{"formula": "Si2Cl6* → 2 SiCl3* over Si-terminated NiSi2(111) bearing 5.2 CO per nm²", "case": "slab cell with a surface area of 1.15 nm²", "xc": "harmonic transition-state theory on optB88-vdW//rev-vdW-DF2", "remark": "the same calculation in rev-vdW-DF2 missed its lab check on clean surfaces' barriers; only an estimate, as no saddle converged; may be too fast, as any rise to the separated fragments isn't counted", "log10 of the forward rate constant in s⁻¹ at 200 °C": -0.2, "log10 of the forward rate constant in s⁻¹ at 300 °C": 1.9, "log10 of the forward rate constant in s⁻¹ at 400 °C": 3.4, "log10 of the unblocked reaction probability per gas-surface encounter at 300 °C (no blocking by the layer)": -8.1}
{"formula": "NH2 on SH/H-terminated Ge(100)-(2×1), one of each per dimer, with the SH groups all on one side of the dimer row", "case": "intact molecule, surface coverage 0.78 nm^-2", "xc": "r²SCAN+rVV10", "remark": "at best metastable, as a reacted form is lower in r2SCAN+rVV10; a bond of the surface opens", "net charge of the adsorbed species by Bader partitioning [e]": -0.47, "adsorption-induced vacuum level shift [eV]": -0.18, "absolute value of the Hirshfeld magnetic moment on the adsorbate [μB]": 0.03}
{"formula": "gas-phase abstraction MoH2(EtCp)2 + H → MoH2(cyclo[C(CHCH3)CHCHCHCH])(EtCp) + H2", "xc": "transition-state theory with Eckart tunneling on PW6B95-D3(BJ)//ωB97X-D3(BJ)", "remark": "not checked against measurements", "log10(k∞/cm³ molecule⁻¹ s⁻¹) at 100 °C": -13.1, "log10(k∞/cm³ molecule⁻¹ s⁻¹) at 200 °C": -12.7, "log10(k∞/cm³ molecule⁻¹ s⁻¹) at 300 °C": -12.3, "log10(k∞/cm³ molecule⁻¹ s⁻¹) at 400 °C": -12.1}
{"formula": "GaN", "case": "Sc-on-Ga substitution next to a F-on-N substitution, net magnetization 1 μB (q = +1), 0 μB (q = 0)", "xc": "r2SCAN meta-GGA", "remark": "one charge is never the lowest (negative U); it has rearranged away from the named sites; such energies were too low in their lab check", "vertical optical ionization energy, electron to the conduction band, initial charge state 0 [eV]": 1.73, "vertical emission energy for radiative hole capture at charge state 0 [eV]": 0.64}